Computed values

r2SCAN gives an O atom (bonded to 4 In; 3.20 Å from the defect) at interstitial H (charge -1; as H on metal; nearest metals In at 1.8 Å, In at 1.9 Å, Zn at 2.2 Å, Zn at 3.5 Å and In at 3.5 Å) in amorphous In-Zn oxide (In:Zn = 5:1) (remark: not checked against measurements; a learned potential made the glass; usually not the lowest form at this charge; without the cell's charged background, about 0.2 eV higher per unit of positive charge; with the core hole its sign may differ) an initial-state O 1s binding energy relative to the average for oxygen in the defect-free film of -0.07 eV and an O 1s binding energy shift in the initial-state approximation, relative to the same atom without the defect of -0.16 eV.
HSE06 gives V_As near the Al2O3/InAs(001) interface (In-terminated InAs) (8.2 Å into the InAs from interface 2, the lower cation-terminated (001) face of InAs against Al2O3, at a site bonded to 4 In) (remark: one site in one model) a M_tot (spin) for charge state -3 of 0.00 μB and a smallest In-In interatomic distance across the vacant site (charge state -3) of 2.83 angstrom.
DD-r2SCAN gives a S–Zr defect pair (SO–ZrSi) in α-quartz O2Si (spin-polarized, total moment 1 μB at charge state +3 and 0 μB at charge state +2, not the lowest-energy structure but a metastable one at charge state +3) (remark: it has rearranged away from the named sites; an unsure charge correction; such values missed their lab check) a vertical emission energy for radiative electron capture at charge state +3 of 7.66 eV, a vertical optical transition energy for electron ionization at q = +2 of 10.34 eV, a vertical optical emission energy, defect to valence band, charge +2 before capture of 0.24 eV and a vertical excitation energy from the VBM to the defect level, initial charge state +3 of 2.92 eV.
rev-vdW-DF2//r2SCAN+rVV10 predicts that the reaction SiH3(g) + H* → SiH4(g) (abstraction by a radical) at a surface Ge atom on Ge(001)-2x1:H (2.56 nm² surface cell) (remark: not checked against measurements) has a reaction energy from separated reactants to separated products of -0.94 eV, an E_rxn with the gaseous product still adsorbed, relative to the separated reactants of -1.16 eV and a desorption energy of the gas-phase product of 0.22 eV.
r2SCAN+rVV10 predicts that a single In adatom on β-Si3N4(10-10) with 4.5 NH2 and 4.5 NH per nm² (adsorbed without reacting with the surface) (remark: this method missed its lab check) has an adsorption energy relative to the isolated gas-phase atom (positive = exothermic) of 0.88 eV.
r2SCAN-D4/SMD//B3LYP-D4 predicts that the breaking of the Al-O bond in a cluster model of Al2O3, AlF2(H2O)-OAl(OH)2(H2O), on reaction with HCl in the aqueous phase (3 additional explicit water molecules, 1 M preassociated etchant, incoming ligand binds to the metal first) (remark: this method missed its lab check; the metal has fewer neighbors than in many solids, so may react far more easily than its film; the metal may hold too few waters; ωB97M-V's barriers on metals are below measured ones; forms with a further bridge, which can be much lower, were left out) has an overall free-energy barrier ΔG‡ (25 °C, largest climb from the reactants or any earlier minimum) of 59.1 kJ mol⁻¹ and a lg(k/s⁻¹) per bond from Eyring theory at 25 °C and c(preassociated etchant) = 1 mol/L of 2.4.
r2SCAN+rVV10//rev-vdW-DF2 predicts that the formation of COOH* and H* from HCOOH* on the Ir(111) slab with EtCp preadsorbed at a surface density of 1.2 nm⁻² (surface cell area 1.61 nm²) (remark: the same calculation in rev-vdW-DF2 missed its lab check on clean surfaces' barriers; any barrier to entering the layer is left out) has a TS energy vs. gas-phase reactant of -0.27 eV.
ωB97M-V/SMD//B3LYP-D4 with 12 explicit outer waters and a learned potential's vibrations gives the aqueous conversion of [ZnI2(H2O)2] (tetrahedral, singlet) to [ZnI2(H2O)3] (trigonal bipyramidal, singlet) (H₂O(l) used to balance the equation) (remark: not checked against measurements; unsure by about 10 kJ/mol) a standard-state Gibbs free energy change (25 °C) of 2.0 kJ mol⁻¹.